First-principles data

CoNiCu [P3m1], (11-20) surface, 3.7 Å film | RPBE | magnetic moment 0.85 μB per atom